First-principles data

Task: estimate the rev-vdW-DF2 result for the band of the O-H stretch of OH bonded to Si (one mode per cell) at the reacting site before the step O-SiMe3* + Al2Me6 → O-Al2Me5* + SiMe4 (earlier: SiMe3(NMe2) binds at O-H and loses NMe2 as HNMe2) on α-cristobalite SiO2(101) slab bearing 4.9 single silanols (≡Si-OH) per square nanometer of surface (1.6 nm² cell).
Answer: average bond length for the stretching mode 0.975 Å

Q: What does r²SCAN on r²SCAN+rVV10 geometries give for a surface Hf atom (bonded to 5 O and F, and to O of the adsorbate; 3.9 Å below the adsorbate-free surface's top heavy atom; one of 2 alike) beside adsorbed atomic O on F-terminated amorphous HfO2 (6.7 F nm⁻²) (coverage 0.84 per nm²) (remark: one small patch, and a learned potential made the glass; the surface is metastable, as it has a lower form; a bond of the surface opens)?
A: The Bader atomic charge q(Hf) in the electronic ground state is 2.67 e, the final-state Bader charge of Hf, including the core-hole charge is 2.79 e and the peak-to-peak variation of the initial-state hafnium 4f7/2 shift among like atoms is 0.09 eV.